Computed values

Q: What does HSE06 hybrid DFT give for the (11-20) surface of CdBe4S3Se2 (R3m) (5.4 Å film)?
A: The CBM depth below vacuum is 3.4 eV.

Q: What does GGA-PBEsol give for the (11-20) surface of HgZnSSe (P3m1) (6.1 Å film)?
A: The CBM depth below vacuum is 4.3 eV.

Q: What does DFT-LDA give for a sheet of ZrSn3S8 (P2/m) (2 layers)?
A: The CBM depth below vacuum is 6.2 eV.

Task: estimate the DFT-LDA result for a sheet of MoSeTe (Cm) (2 layers) (remark: doubtful).
Answer: CBM depth below vacuum 4.1 eV

Q: What does r2SCAN meta-GGA give for an ultrathin sheet of brucite-type H₂CdO₂ (thickness of 2 layers)?
A: The CBM depth below vacuum is 2.0 eV.

Q: What does GGA-PBEsol give for the (010) surface of CdHg2Zn2Te5 (Imm2) (4.5 Å film)?
A: The CBM depth below vacuum is 3.6 eV.

Q: What does rev-vdW-DF2 give for an ultrathin sheet of MgP₂SnS₆ (C2, monoclinic) (thickness of 2 layers)?
A: The CBM depth below vacuum is 4.1 eV.

Q: What does HSE06 hybrid DFT give for an ultrathin sheet of LiBiCl₄ (C2/m, monoclinic) (thickness of 2 layers)?
A: The CBM depth below vacuum is 4.4 eV.

Q: What does PBE0@PBE give for the (010) SiGe₂N₄ surface (P2₁/m, monoclinic) (film 7.6 angstroms in thickness)?
A: The CBM depth below vacuum is 4.2 eV.

Task: estimate the GGA-PBEsol result for the (11-20) ordered In₀.₈Ga₀.₂P₀.₄As₀.₆ surface (R3m, rhombohedral) (film 8.4 angstroms in thickness).
Answer: CBM depth below vacuum 4.0 eV

Task: estimate the r2SCAN meta-GGA result for the (010) Al₃NPSb surface (Cm, monoclinic) (film 3.6 angstroms in thickness).
Answer: CBM depth below vacuum 3.6 eV

Q: What does r2SCAN meta-GGA give for the (100) InAl₂SbAs₂ surface (Imm2, orthorhombic) (film 10.5 angstroms in thickness)?
A: The CBM depth below vacuum is 4.2 eV.

Task: estimate the GGA-PBE result for the (11-20) TiBi₂AlO₆ surface (R-3, rhombohedral) (film 11.1 angstroms in thickness).
Answer: CBM depth below vacuum 3.7 eV

Task: estimate the r2SCAN+rVV10 result for an ultrathin sheet of ordered TiNCl₀.₅Br₀.₅ (Pmm2, orthorhombic) (number of layers: 1) (remark: doubtful).
Answer: CBM depth below vacuum 5.6 eV

Q: What does GGA-PBEsol give for the (010) LiCaN surface (Pnma, orthorhombic) (film 7.3 angstroms in thickness)?
A: The CBM depth below vacuum is 2.3 eV.

Task: estimate the PBE+D3(BJ) result for an ultrathin sheet of ordered AlSe₀.₅S₀.₅ (R3m, rhombohedral) (thickness of 2 layers) (remark: doubtful).
Answer: CBM depth below vacuum 4.1 eV